Simulation summary

r²SCAN+rVV10 run on AlO(CO3) [Ama2] finished: largest local moment = 0.68 μB, magnetisation μ0M = 0.00 T, energy of the lowest non-ferromagnetic order relative to the ferromagnetic state = -1 meV per magnetic atom
r²SCAN+rVV10 run on Bi2CrSbS6 [P21/m] finished: largest local moment = 2.77 μB, magnetisation μ0M = 0.00 T, energy of the lowest non-ferromagnetic order relative to the ferromagnetic state = -3 meV per magnetic atom
r²SCAN+U run on CrMo2F9 [Cmcm] finished: spin-spiral energy gain over the lowest collinear state = 0.0 meV per magnetic atom, spin-spiral rotation angle per unit length = 0 ° per nm, deviation from collinearity of the nearest mutually rotated spins in the spin spiral = 0.00 degrees
DFT (r2SCAN) run on tetragonal Cu2Cd2O5 [P42/m] finished: cell volume per atom = 12 Å^3/atom
DFT (r2SCAN) run on Sc3MnC4 [Immm], (112) surface finished: surface energy σ = 1.7 J/m²
r²SCAN+rVV10 run on monoclinic Ru2WO7 [P21/c] finished: largest local moment = 0.87 μB, magnetisation μ0M = 0.00 T, Fermi-level spin polarization magnitude = 0.00 %, energy of the lowest non-ferromagnetic order relative to the ferromagnetic state = -46 meV per magnetic atom
DFT (r2SCAN) run on monoclinic indium vanadate [P21/c] finished: density = 5.61 g cm⁻³, energy relative to competing phases = 55 meV per atom, cohesion energy = 5.28 eV/atom [observed: InVO4 (phase not stated): density 4.61 g/cm³ (crystalline phase)]
DFT (r2SCAN) run on orthorhombic Ca2Sc2O5 [Cmcm] finished: bulk modulus = 147 GPa